DFT results

Li$_2$TaNbO$_6$ (C2), uniaxially strained by +1% along [010] | WC | volume: 12 Å^3/atom